Computed values

| crystal | symmetry | case | method | remark | top zone-centre optical mode [cm-1] |
|---|---|---|---|---|---|
| triclinic ordered InSe2.5S0.5 | P1 | +2% uniaxial strain along [001] | r²SCAN+D3(BJ) | without LO-TO splitting | 294 |